Computed values

A foreign Au atom on the (111) crystal face of Cu [Fm-3m] (substitutional Au on a first-layer Cu site at the terrace center, unreconstructed (557) with {100}-microfaceted (A) steps, terrace width 12.4 Å, Au spacing 7.6 Å parallel to the step) was studied in PBEsol (remark: converged only to about 0.04 eV), where its change in the work function from the clean surface's equals 0.05 eV. Within PBEsol, atomic oxygen adsorbed on the (110) surface of AlNi [Pm-3m] (bulk-terminated stepped (5 4 -1) surface with steps along [1-11] and 10.5 Å wide terraces, O adsorbed at the terrace centre at one atom per 9.9 Å of step, bonded to 2 Al and 1 Ni of the terrace) (remark: converged only to about 0.04 eV) is found to have a change in the work function from the clean surface's (the lower of its 2 distinct values) of 0.05 eV and a change in the work function from the clean surface's (the higher of its 2 distinct values) of 0.06 eV. A foreign Ru atom on the (111) crystal face of Rh [Fm-3m] (substitutional Ru in the topmost Rh layer at the base of a close-packed step (type B, triangular microfacet), Ru–Ru spacing 8.0 Å along the step, unreconstructed vicinal (332) with 12.3 Å terraces) was studied in PBEsol (remark: converged only to about 0.04 eV), where its change in the work function from the clean surface's equals 0.09 eV. Within PBEsol, atomic chlorine adsorbed on the (111) surface of Al [Fm-3m] (Cl adsorbed mid-terrace on unreconstructed vicinal (332), coordinated to 2 terrace Al, close-packed B-type steps (triangular microfacet), terrace width 13.1 Å, one Cl per 8.5 Å of step) (remark: converged only to about 0.04 eV) is found to have a change in the work function from the clean surface's of 0.13 eV. Within PBEsol, atomic carbon adsorbed on the (111) surface of Ir [Fm-3m] (unreconstructed vicinal (332), close-packed B-type steps (triangular microfacet), terrace width 12.5 Å, one C per 8.1 Å of step length, C at a step site bound to 1 step-edge, 1 terrace and 2 step-foot Ir) (remark: converged only to about 0.04 eV) is found to have a change in the work function from the clean surface's of 0.06 eV. The solute Co on the (0001) surface of Ru [P63/mmc] (unreconstructed, with the B step (close-packed, with a triangular microfacet), on the vicinal (01-19) surface with terraces 10.5 Å wide on average, between A and B steps in turn, one Co per 8.1 Å of step, with Co in place of a step-edge Ru atom) was studied in PBEsol (remark: converged only to about 0.04 eV), where its change in the work function from the clean surface's equals 0.01 eV. Within PBEsol, atomic fluorine adsorbed on the (100) surface of TiN [Fm-3m] (unreconstructed vicinal (501) face with terraces 10.5 Å across, ledges along [010] decorated with one F per 8.4 Å, each binding to 1 Ti in the edge row and 1 Ti at the foot of the ledge) (remark: converged only to about 0.04 eV) is found to have a change in the work function from the clean surface's of 0.34 eV.